monoclinic HfO2, Li interstitial defect neighboring a Hf vacancy defect by PBE0 (remark: the host may rearrange around v_Hf–Li_i(0)) => metastable ε(0/1-) − Ev 1.85 eV
monoclinic ZrO2 (P21/c, no. 14), Zr-site Ta neighboring Zr-site Sr by r2SCAN => metastable ε(0/1-) − Ev 0.30 eV
θ-Al2O3 (C2/m, no. 12), O-site F by PBE0 => metastable ε(1+/0) − Ev 6.73 eV, metastable ε(0/1-) − Ev 6.23 eV
HfZrO4 (Pc), W on Hf's site, an ordered alloy by HSE06 => metastable ε(1-/2-) − Ev 5.04 eV, metastable Ec − ε(1-/2-) 0.54 eV
alpha-quartz SiO2, Si-site As neighboring Si-site As by HSE06 (remark: the host may rearrange around As_Si–As_Si(0)) => metastable ε(1+/0) − Ev 2.68 eV, metastable Ec − ε(1+/0) 5.10 eV, metastable ε(0/1-) − Ev 5.46 eV, metastable Ec − ε(0/1-) 2.32 eV
tetragonal Hf1 O4 Si1 (I41/amd, no. 141), Si-site P neighboring Si-site B by r2SCAN => metastable ε(0/1-) − Ev 5.96 eV, metastable ε(1-/2-) − Ev 4.28 eV
InGaZnO4 (P2/m), Hf on In's site next to a vacancy of Zn, an ordered alloy by PBE0 (remark: the host may rearrange around Hf_In–v_Zn(+1)) => metastable ε(1+/0) − Ev 1.23 eV
wurtzite GaN (P63mc, no. 186), F interstitial defect neighboring a Ga vacancy defect by HSE06 (remark: v_Ga–F_i(-4) may not be converged; v_Ga–F_i can rearrange into a lower defect) => metastable ε(3-/4-) − Ev 2.96 eV, metastable Ec − ε(3-/4-) 0.24 eV
hexagonal La2O3 (P-3m1, no. 164), La-site Sr neighboring La-site Sr by r2SCAN (remark: the host may rearrange around Sr_La–Sr_La(0)) => metastable ε(0/1-) − Ev 0.66 eV
wurtzite AlN (P63mc, no. 186), Al vacancy defect neighboring Al-site Mg by PBE0 (remark: Mg_Al–v_Al(+2) can rearrange into a lower defect; the host may rearrange around Mg_Al–v_Al(+2); Mg_Al–v_Al can rearrange into a lower defect) => metastable ε(2+/1+) − Ev 0.77 eV
sinoite (Si2N2O), O vacancy defect neighboring O-site F by HSE06 => metastable ε(0/1-) − Ev 2.90 eV, metastable Ec − ε(0/1-) 3.71 eV